Simulation summary

compound & system & method & remark & result \\
\hline
bare Ru(0001) surface & reaction Ru(acac)3 → Ru(acac)2* + acac* (Ru(acac)3 = tris(acetylacetonato)ruthenium) at a full inhibitor layer of acetic acid (bound by AcOH → C2H3O2* + ½ H2; 7.6 per nm²), less one molecule per cell,, 1.57 nm² cell & r²SCAN+rVV10 & not checked against measurements; a surface atom is drawn up, over an unknown barrier; from a constrained structure, not a true saddle & transition-state energy relative to the separated reactants 5.35 eV; activation barrier from the adsorbed state 6.47 eV; increase in TS energy caused by the inhibitor, relative to the uninhibited surface, each at its best site 9.35 eV \\
bare Cu(111) & reaction Ru(tmm)(CO)3 → Ru(CO)3* + tmm* (Ru(tmm)(CO)3 = tricarbonyl(trimethylenemethane)ruthenium) at a full inhibitor layer of 1,3-diisopropylimidazol-2-ylidene (bound by IiPr → IiPr*; 1.3 per nm²), 1.48 nm² cell & r²SCAN+rVV10 & not checked against measurements; from a constrained structure, not a true saddle; the top may be a constrained point on the way into the layer & transition-state energy relative to the separated reactants 0.64 eV; increase in TS energy caused by the inhibitor, relative to the uninhibited surface, each at its best site 1.18 eV \\
TiN(100) (clean surface) & reaction [C4H9S]* + TiBr4 → Br* + [C4H9S]TiBr3 at a full inhibitor layer of butanethiol (bound by BuSH → C4H9S* + ½ H2; 5.6 per nm²), less one molecule per cell,, 1.78 nm² cell & rev-vdW-DF2//r²SCAN+rVV10 & not checked against measurements; from a constrained structure, not a true saddle; the reference layer relaxed to a lower form & transition-state energy relative to the separated reactants 1.81 eV; activation barrier from the adsorbed state 2.23 eV \\
bare W(110) surface & reaction Hf(NMe2)4 → Hf(NMe2)3* + NMe2* (Hf(NMe2)4 = tetrakis(dimethylamido)hafnium) at a full inhibitor layer of butanethiol (bound by BuSH → C4H9S* + ½ H2; 6.1 per nm²), 1.48 nm² cell & r²SCAN+rVV10 & not checked against measurements; from a constrained structure, not a true saddle & transition-state energy relative to the separated reactants 8.33 eV; activation barrier from the adsorbed state 8.82 eV; increase in TS energy caused by the inhibitor, relative to the uninhibited surface, each at its best site 11.91 eV \\
Si(100)-(2×1), with one OH and one H on each dimer, and every OH on the same side of the row & reaction O-[C3H9Si]* + MoO2Cl2 → O-MoOCl2(O[C3H9Si])* at a full inhibitor layer of (dimethylamino)trimethylsilane (bound by SiMe3(NMe2) + H* → SiC3H9* + C2H7N; 3.4 per nm²), 1.18 nm² cell & HSE06-D3(BJ)//r²SCAN+rVV10 & not checked against measurements; an electron may have moved between the precursor and the surface & transition-state energy relative to the separated reactants 2.23 eV; activation barrier from the adsorbed state 2.65 eV \\
methylated amorphous SiO$_2$ with 2.8 × 10¹⁴ Si-CH$_3$/cm² and 1.4 × 10¹⁴ OH/cm² (SiOCH model) & reaction O-H* + CoCp(CO)2 → O-Co(CO)2* + CpH (CoCp(CO)2 = dicarbonyl(cyclopentadienyl)cobalt) at a full inhibitor layer of acetic acid (bound by AcOH + OH* → C2H3O2* + H2O; 0.7 per nm²), 1.45 nm² cell & HSE06-D3(BJ)//r²SCAN+rVV10 & not checked against measurements; one patch of a glass that a learned potential made; the slab may have a lower form & transition-state energy relative to the separated reactants 2.06 eV; activation barrier from the adsorbed state 2.83 eV; increase in TS energy caused by the inhibitor, relative to the uninhibited surface, each at its best site 1.01 eV; energy of the adsorbed products relative to the separated reactants 1.28 eV; reaction energy including product desorption, relative to the separated reactants 1.95 eV \\
monoclinic HfO$_2$(-111) hydroxylated to 2.3 OH/nm² at terminal sites and 2.3 OH/nm² at bridging sites & reaction O-H* + HfCl4 → O-HfCl3* + HCl at a full inhibitor layer of butanethiol (bound by BuSH + OH* → C4H9S* + H2O; 3.8 per nm²), 1.31 nm² cell & optB88-vdW//r²SCAN+rVV10 & not checked against measurements; from a constrained structure, not a true saddle; the true top may be higher & transition-state energy relative to the separated reactants 0.47 eV; activation barrier from the adsorbed state 1.56 eV; increase in TS energy caused by the inhibitor, relative to the uninhibited surface, each at its best site 2.64 eV \\
bare Pt(111) & reaction Hf(NMe2)4 → Hf(NMe2)3* + NMe2* (Hf(NMe2)4 = tetrakis(dimethylamido)hafnium) at a full inhibitor layer of butanal (bound by butanal → C4H7O* + ½ H2; 5.4 per nm²), less one molecule per cell,, 1.67 nm² cell & optB88-vdW//r²SCAN+rVV10 & not checked against measurements; from a constrained structure, not a true saddle; the reference layer relaxed to a lower form & transition-state energy relative to the separated reactants 1.84 eV; activation barrier from the adsorbed state 2.77 eV; increase in TS energy caused by the inhibitor, relative to the uninhibited surface, each at its best site 4.50 eV \\
hydroxylated monoclinic ZrO2(-111), with 4.5 bridging OH per nm², carrying the product of O-H* + Mo(NMe2)4 → O-Mo(NMe2)3* + HNMe2 & reaction Mo(NMe2)3* + H2 → MoH(NMe2)2* + HNMe2 (with further changes of bonds), 1.33 nm² cell & rev-vdW-DF2//r²SCAN+rVV10 & not checked against measurements; a barrierless path may exist; the precursor's own reaction is doubtful & transition-state energy relative to the separated reactants 0.79 eV \\
wurtzite CoO(0001) with 5.7 bridging OH per nm² (a model of native cobalt oxide) & reaction Ru(tmm)(CO)3 → Ru(tmm)(CO)2* + CO (Ru(tmm)(CO)3 = tricarbonyl(trimethylenemethane)ruthenium) at a full inhibitor layer of aniline (bound by aniline + OH* → C6H6N* + H2O; 3.6 per nm²), 1.40 nm² cell & r²SCAN+rVV10 & not checked against measurements; from a constrained structure, not a true saddle & transition-state energy relative to the separated reactants 1.80 eV; activation barrier from the adsorbed state 2.49 eV; increase in TS energy caused by the inhibitor, relative to the uninhibited surface, each at its best site 1.11 eV \\
model native oxide of Mo: a-MoO$_3$, 4.1 OH nm⁻² & reaction Mo(C6H6)2 → Mo(C6H6)* + C6H6, 1.46 nm² cell & optB88-vdW//r²SCAN+rVV10 & r2SCAN+rVV10 missed its lab check on barriers; a higher saddle may lie on the way; a lower path may exist; a structure isn't fully relaxed; from a constrained structure, not a true saddle; its electronic state is in doubt; one patch of a glass that a learned potential made; other bonds change too; the path was followed in a higher electronic state & transition-state energy relative to the separated reactants -1.41 eV \\
bare Co(0001) surface & reaction [C4H9S]* + CoCp(CO)2 → [C4H9S]Co(C5H5)(CO)* + CO (CoCp(CO)2 = dicarbonyl(cyclopentadienyl)cobalt) at a full inhibitor layer of butanethiol (bound by BuSH → C4H9S* + ½ H2; 6.1 per nm²), 1.47 nm² cell & r²SCAN+rVV10 & not checked against measurements; from a constrained structure, not a true saddle & transition-state energy relative to the separated reactants 4.11 eV; activation barrier from the adsorbed state 4.47 eV \\
model Ru native oxide: disordered RuO$_2$ overlayer on Ru(0001), 3.8 OH per nm² & reaction HfCp(OMe)3 → Hf(OMe)3* + C5H5* (HfCp(OMe)3 = (cyclopentadienyl)trimethoxohafnium), 1.57 nm² cell & rev-vdW-DF2//r²SCAN+rVV10 & r2SCAN+rVV10 missed its lab check on barriers; a lower path may exist; its electronic state is in doubt; one patch of a glass that a learned potential made & transition-state energy relative to the separated reactants -0.43 eV \\
bare NiAl(110) & reaction Ru(EtCp)2 → C14H17Ru* + H* (by C-H scission; Ru(EtCp)2 = bis(ethylcyclopentadienyl)ruthenium) at a full inhibitor layer of aniline (bound by aniline → C6H6N* + ½ H2; 4.3 per nm²), less one molecule per cell,, 0.92 nm² cell & r²SCAN+rVV10 & not checked against measurements & transition-state energy relative to the separated reactants 1.15 eV; increase in TS energy caused by the inhibitor, relative to the uninhibited surface, each at its best site 1.30 eV; energy of the adsorbed products relative to the separated reactants -0.13 eV \\
amorphous Si$_2$N$_2$O (1.7 NH$_2$/nm², 3.4 OH/nm², 3.4 NH/nm²) & reaction O-H* + Ru(EtCp)2 → O-Ru(EtCp)* + EtCpH (Ru(EtCp)2 = bis(ethylcyclopentadienyl)ruthenium) at a full inhibitor layer of (dimethylamino)trimethylsilane (bound by SiMe3(NMe2) + H* → SiC3H9* + C2H7N; 2.5 per nm²), less one molecule per cell,, 1.18 nm² cell & r²SCAN+rVV10 & not checked against measurements; its edge-sharing tetrahedra may be unusually reactive; one patch of a glass that a learned potential made; the slab has a lower form & transition-state energy relative to the separated reactants 1.95 eV; activation barrier from the adsorbed state 2.73 eV; increase in TS energy caused by the inhibitor, relative to the uninhibited surface, each at its best site 0.78 eV; energy of the adsorbed products relative to the separated reactants 1.41 eV; reaction energy including product desorption, relative to the separated reactants 2.05 eV \\
amorphous Si3N4 with 4.3 NH2 and 4.3 NH per nm² & reaction N-H* + HfCp(NMe2)3 → N-Hf(NMe2)3* + CpH (HfCp(NMe2)3 = (cyclopentadienyl)tris(dimethylamido)hafnium), 1.16 nm² cell & HSE06-D3(BJ)//r²SCAN+rVV10 & r2SCAN+rVV10 missed its lab check on barriers; crowded by its periodic images; its edge-sharing tetrahedra may be unusually reactive; one patch of a glass that a learned potential made; the slab has a lower form & transition-state energy relative to the separated reactants 0.05 eV \\
a-Al$_2$O$_3$ (7.2 OH/nm²) & reaction O-H* + ZnEt2 → O-ZnEt* + C2H6 (ZnEt2 = diethylzinc) at a full inhibitor layer of aniline (bound by aniline + OH* → C6H6N* + H2O; 4.5 per nm²), less one molecule per cell,, 1.11 nm² cell & ωB97M-V//r²SCAN+rVV10 & not checked against measurements; one patch of a glass that a learned potential made; the slab has a lower form & transition-state energy relative to the separated reactants 0.25 eV; increase in TS energy caused by the inhibitor, relative to the uninhibited surface, each at its best site 0.82 eV; energy of the adsorbed products relative to the separated reactants -1.42 eV; reaction energy including product desorption, relative to the separated reactants -1.54 eV \\
Mo(110) with a (2×1) array of threefold-coordinated O adatoms at a coverage of 0.5 ML & reaction Ru(tmm)(CO)3 → RuC6H6O2* + CO* (Ru(tmm)(CO)3 = tricarbonyl(trimethylenemethane)ruthenium) at a full inhibitor layer of (dimethylamino)trimethylsilane (bound by SiMe3(NMe2) → SiC3H9* + C2H6N*; 1.1 per nm²), less one molecule per cell,, 1.82 nm² cell & r²SCAN+rVV10 & not checked against measurements; from a constrained structure, not a true saddle & transition-state energy relative to the separated reactants -0.85 eV; increase in TS energy caused by the inhibitor, relative to the uninhibited surface, each at its best site -0.39 eV \\
bare c-TaN(100) (distorted) & reaction Mo(cht)(CO)3 → Mo(cht)(CO)2* + CO* (Mo(cht)(CO)3 = tricarbonyl(cycloheptatriene)molybdenum), 1.54 nm² cell & RPBE//r²SCAN+rVV10 & r2SCAN+rVV10 missed its lab check on barriers; a structure isn't fully relaxed; its electronic state is in doubt; the ideal slab's distortion is peculiar to this cell & transition-state energy relative to the separated reactants 1.26 eV \\